Simulation summary

r²SCAN0 predicts that CeHgO3 (R32, #155) has a calculated widest gap near the Fermi level of 3.851 eV and a calculated gap between filled and empty levels of 3.851 eV.

HSE predicts that a neutral Ge vacancy in Ge2SiN4 (I-42d) (28-atom cell) has a calculated widest gap near the Fermi level of 1.677 eV, a calculated gap between filled and empty levels of 1.378 eV, a net spin moment of the cell of 4 μB and a largest spin moment on one atom of 0.548 μB.

HSE predicts that Li substituting for Zn in ZnGaAlO4 (Imma) (1 in 4) has a calculated widest gap near the Fermi level of 4.743 eV, a calculated gap between filled and empty levels of 0.000 eV, a net spin moment of the cell of 1 μB and a largest spin moment on one atom of 0.194 μB.

PBE0@PBE predicts that substitutional carbon on the nitrogen site (site 1 of 2) in beta-NaFeO2-type MgN2Si (1 in 16) has a calculated widest gap near the Fermi level of 3.152 eV, a calculated gap between filled and empty levels of 2.292 eV, a net spin moment of the cell of 1 μB and a largest spin moment on one atom of 0.194 μB. Experiment gives undoped MgN2Si (Pna21) a band gap of 5.6 eV (X-ray emission and absorption).

r²SCAN predicts that rhombohedral CdO3Sn has a calculated widest gap near the Fermi level of 1.523 eV and a calculated gap between filled and empty levels of 1.523 eV. As measured, it has a band gap of 3.07 eV (ilmenite).

r²SCAN gives a neutral tin vacancy in ordered Sn0.5Si0.5O2 (P-421m, #113) (24-atom cell) a calculated widest gap near the Fermi level of 1.970 eV and a calculated gap between filled and empty levels of 0.038 eV.

HSE03 predicts that O4SiTi (P2, #3) has a calculated widest gap near the Fermi level of 5.319 eV and a calculated gap between filled and empty levels of 5.319 eV.

PBE0@PBE gives a neutral hafnium interstitial in CaF2HfO2 (R3m, #160) (24-atom cell) a calculated widest gap near the Fermi level of 4.640 eV.